First-principles data

With DFT (r2SCAN), we obtain for Sc2Cr3S12 (space group C2/m) a formation enthalpy of -0.92 eV atom⁻¹. Calculations on Cu2AgP2 (space group P-1) with r²SCAN+rVV10 yield a formation enthalpy of 0.06 eV atom⁻¹. Calculations on CaCuF₄ (space group No. 140) with r²SCAN+U yield a formation enthalpy of -3.09 eV atom⁻¹. With DFT (r2SCAN), we obtain for Sc₃HfH₈ (space group No. 221) a formation enthalpy of -0.72 eV atom⁻¹. With r²SCAN+U, we obtain for CuFeNbO6 (space group P21) a formation enthalpy of -1.78 eV atom⁻¹. Calculations on orthorhombic BiSbSe₃ (space group No. 62) with r²SCAN+rVV10 yield a formation enthalpy of -0.36 eV atom⁻¹. Calculations on ordered Sc₀.₇₅In₀.₂₅N (space group No. 38) with DFT (r2SCAN) yield a formation enthalpy of -1.49 eV atom⁻¹. Calculations on Ga₂C₂ON₄ (space group No. 1) with r²SCAN+rVV10 yield a formation enthalpy of -0.53 eV atom⁻¹. Calculations on LiGdHfO4 (space group Pnnm) with r²SCAN+rVV10 yield a formation enthalpy of -3.49 eV atom⁻¹. Calculations on WIr₃Si₄ (space group No. 6) with DFT (r2SCAN) yield a formation enthalpy of -0.49 eV atom⁻¹. With DFT (r2SCAN), we obtain for BaCu₂NbN₃ (space group No. 11) (ISPIN = 1) a formation enthalpy of -0.61 eV atom⁻¹. Calculations on Zr₅FeAu₂ (space group No. 69) with DFT (r2SCAN) yield a formation enthalpy of -0.27 eV atom⁻¹. With DFT (r2SCAN), we obtain for BaY2SnSe6 (space group Pnnm) a formation enthalpy of -1.61 eV atom⁻¹. With DFT (r2SCAN), we obtain for Ba₂CuInS₄ (space group No. 5) a formation enthalpy of -1.44 eV atom⁻¹. Calculations on CuGe₂Sb₂ (space group No. 166) with r²SCAN+rVV10 yield a formation enthalpy of 0.05 eV atom⁻¹. With DFT (r2SCAN), we obtain for Cu₅ScO₄ (space group No. 7) a formation enthalpy of -1.29 eV atom⁻¹. With DFT (r2SCAN), we obtain for NbCr₂C₂ (space group No. 63) a formation enthalpy of -0.07 eV atom⁻¹. Calculations on NbGeAs (space group No. 129) with DFT (r2SCAN) yield a formation enthalpy of -0.51 eV atom⁻¹. With DFT-PBEsol, we obtain for TiTaMn2 (space group Fm-3m) a formation enthalpy of -0.27 eV atom⁻¹. Calculations on Ir₅Bi (space group No. 2) with DFT (r2SCAN) yield a formation enthalpy of 0.04 eV atom⁻¹. With r²SCAN+U, we obtain for RhVOF4 (space group P-1) a formation enthalpy of -2.38 eV atom⁻¹. With r²SCAN+U, we obtain for Ga₂CrO₅ (space group No. 12) a formation enthalpy of -2.10 eV atom⁻¹. With r²SCAN+U+rVV10, we obtain for Fe₈O₉(OH)₆ (space group No. 6) a formation enthalpy of -1.50 eV atom⁻¹. Calculations on Ba₂(AsO₄)F (space group No. 12) with DFT (r2SCAN) yield a formation enthalpy of -2.81 eV atom⁻¹. Calculations on Cr(BF₄)₂ (space group No. 84) with r²SCAN+U+rVV10 yield a formation enthalpy of -2.85 eV atom⁻¹. Calculations on CrNbO₅ (space group No. 57) with r²SCAN+U+rVV10 yield a formation enthalpy of -2.37 eV atom⁻¹. With r²SCAN+rVV10, we obtain for vivianite-type Mg₃(PO₄)₂·8H₂O a formation enthalpy of -1.73 eV atom⁻¹. Calculations on 2H-BaCoO₃ (space group No. 194) with r²SCAN+U yield a formation enthalpy of -1.96 eV atom⁻¹. Calculations on ZnGa2O2 (space group P-1) with DFT (r2SCAN) yield a formation enthalpy of -1.38 eV atom⁻¹. Calculations on MnNi₂Bi (space group No. 12) with r²SCAN+rVV10 yield a formation enthalpy of -0.11 eV atom⁻¹. With DFT (r2SCAN), we obtain for Pt₃AgO (space group No. 47) a formation enthalpy of -0.11 eV atom⁻¹. Calculations on YGa3Ge (space group P-1) with DFT (r2SCAN) yield a formation enthalpy of -0.46 eV atom⁻¹.